Formula, Symmetry, Functional, Shifted charge neutrality level (CNL) above the VBM [eV]
B3 zinc oxide, -, derived from HSE06 and from an estimate of the branch point (r²SCAN), 2.935
BaZnO2, P3121, derived from HSE06 and from an estimate of the branch point (r²SCAN), 2.739